Simulation summary

revPBE predicts that neutral antisite Mg on the Zn sublattice (Mg_Zn) in monoclinic ZnMgSi2N4 in P2_1, no. 4 (32-atom supercell) has a theoretical width of the largest electronic gap close to E_F of 3.889 eV and a theoretical highest occupied to lowest unoccupied eigenvalue gap of 3.889 eV.
RPBE predicts that the (110) surface of L10 AuCu in P4/mmm (12.1 Å film) (remark: doubtful: it includes the strain energy of another functional's geometry) has a surface energy per unit area of 1.1 J m⁻².